Compound	System	Functional	Remark	Infrared intensity (per cell, field normal to the surface) [km/mol]
H/Si(001)-(2×1) (fully covered apart from the reacting sites)	band of the bend of GeH bonded to Ge and two Si (2 modes per cell) at the reacting site after the step SiH3CH3(g) → SiH2CH3* + H* (at the two atoms of one dimer (bare Ge and bare Ge)), cell area 2.4 nm²	DFT-PBEsol	not checked against measurements; the product may have lower forms	0.5